Simulation summary

We ran r2SCAN on OsNbO$_{4}$ (P2$_{1}$) and found that its largest atomic moment is 0.39 μB, its magnetisation is 0.00 T, its size of the spin polarisation at Fermi level is 0.00 % and its lead of parallel spins over the best other order is -35 meV per magnetic atom. We ran r2SCAN on Cd$_{2}$Nb$_{2}$O$_{6}$F (Fd-3m) and found that its net moment is 0.0 μB/atom.